First-principles data

With HSE06+D3(BJ), we obtain for CoV2S6 (space group C2/m) (on the lattice of MnV2S6) a calculated bandgap of 0.0 eV.
With HISS, we obtain for trigonal Ge2SnS2Se4 (space group P3m1) a calculated bandgap of 0.7 eV.